Computed values

## SiHMe3 adsorbed on a free monolayer of WS2, coverage 0.72 per nm², intact
r²SCAN+rVV10 results
surface deformation energy: 0.00 eV
adsorbate deformation energy: 0.00 eV
interaction energy between the deformed adsorbate and the deformed surface: -0.32 eV
nonlocal correlation contribution to the adsorption energy (dispersion): -0.27 eV

## WF6/Ge(111):Cl, with each top-layer Ge bonded to a single Cl, coverage 0.80 per nm², intact
r²SCAN+rVV10 results
surface deformation energy: 0.00 eV
adsorbate deformation energy: 0.00 eV
interaction energy between the deformed adsorbate and the deformed surface: -0.21 eV
nonlocal correlation contribution to the adsorption energy (dispersion): -0.16 eV

## BCl3 on C-type (bixbyite) Y2O3(111) after fluorination to 9.3 F per square nanometre, coverage 0.52 per nm², intact
r²SCAN+rVV10 results
remark: one of several forms of this termination
surface deformation energy: 0.69 eV
adsorbate deformation energy: 1.97 eV
interaction energy between the deformed adsorbate and the deformed surface: -5.41 eV
nonlocal correlation contribution to the adsorption energy (dispersion): -0.38 eV
ΔZPE_ads: 0.03 eV
highest adsorbate harmonic frequency: 1089 1/cm

## Cl2 adsorbed on bare bixbyite In2O3(111), coverage 0.56 per nm², intact
r²SCAN+rVV10 results
remark: at best metastable, as a reacted form is lower in r2SCAN+rVV10
surface deformation energy: 0.05 eV
adsorbate deformation energy: 0.05 eV
interaction energy between the deformed adsorbate and the deformed surface: -0.77 eV
nonlocal correlation contribution to the adsorption energy (dispersion): -0.24 eV
ΔZPE_ads: 0.02 eV
highest adsorbate harmonic frequency: 412 1/cm

## iPrOH adsorbed on bare GaAs(110), coverage 0.74 per nm², intact
r²SCAN+rVV10 results
surface deformation energy: 0.14 eV
adsorbate deformation energy: 0.06 eV
interaction energy between the deformed adsorbate and the deformed surface: -1.35 eV
nonlocal correlation contribution to the adsorption energy (dispersion): -0.26 eV

## adsorbed ZrCl4 on the clean (001) face of tetragonal W2N (isostructural with β-Mo2N), coverage 0.68 per nm², intact
r²SCAN+rVV10 results
remark: the surface is metastable, as it has a lower form
surface deformation energy: 0.53 eV
adsorbate deformation energy: 2.80 eV
interaction energy between the deformed adsorbate and the deformed surface: -8.39 eV
nonlocal correlation contribution to the adsorption energy (dispersion): -0.84 eV
ΔZPE_ads: 0.04 eV
highest adsorbate harmonic frequency: 308 1/cm

## PH3 on hydroxylated MgO(111) bearing 13.1 bridging OH groups per nm², coverage 1.09 per nm², intact
r²SCAN+rVV10 results
surface deformation energy: 0.01 eV
adsorbate deformation energy: 0.00 eV
interaction energy between the deformed adsorbate and the deformed surface: -0.21 eV
nonlocal correlation contribution to the adsorption energy (dispersion): -0.12 eV
ΔZPE_ads: 0.03 eV
highest adsorbate harmonic frequency: 2403 1/cm

## GaEt3 adsorbed on bare monoclinic HfO2(001), coverage 0.95 per nm², intact
r²SCAN+rVV10 results
remark: the surface is metastable, as it has a lower form
surface deformation energy: 0.46 eV
adsorbate deformation energy: 0.86 eV
interaction energy between the deformed adsorbate and the deformed surface: -3.25 eV
nonlocal correlation contribution to the adsorption energy (dispersion): -0.66 eV

## SiMe2(NMe2)2 adsorbed on bare wurtzite ZnO(10-10), coverage 0.75 per nm², intact
r²SCAN+rVV10 results
surface deformation energy: 0.54 eV
adsorbate deformation energy: 0.66 eV
interaction energy between the deformed adsorbate and the deformed surface: -3.35 eV
nonlocal correlation contribution to the adsorption energy (dispersion): -0.70 eV

## N2H4 on GaN(0001) terminated by a 3:1 mix of OH and H2O on the top Ga atoms, coverage 0.95 per nm², intact
r²SCAN+rVV10 results
remark: the slab has an unscreened polarization field; the surface is metastable, as it has a lower form; at best metastable, as a reacted form is lower in r2SCAN+rVV10
surface deformation energy: 0.43 eV
adsorbate deformation energy: 0.05 eV
interaction energy between the deformed adsorbate and the deformed surface: -1.33 eV
nonlocal correlation contribution to the adsorption energy (dispersion): -0.18 eV
ΔZPE_ads: 0.09 eV
highest adsorbate harmonic frequency: 3545 1/cm

## SiMe2(NMe2)2 adsorbed on bare Al(111), coverage 0.91 per nm², intact
r²SCAN+rVV10 results
surface deformation energy: 0.42 eV
adsorbate deformation energy: 0.40 eV
interaction energy between the deformed adsorbate and the deformed surface: -1.46 eV
nonlocal correlation contribution to the adsorption energy (dispersion): -0.48 eV

## W(CO)6 adsorbate on the (110) face of fluorinated rutile TiO2, 5.2 terminal F/nm² and 5.2 bridging F/nm², coverage 0.87 per nm², intact
r²SCAN+rVV10 results
remark: the gap nearly closes, so it's sensitive to the cell and method; the surface is metastable, as it has a lower form
surface deformation energy: 0.01 eV
adsorbate deformation energy: 0.01 eV
interaction energy between the deformed adsorbate and the deformed surface: -0.52 eV
nonlocal correlation contribution to the adsorption energy (dispersion): -0.35 eV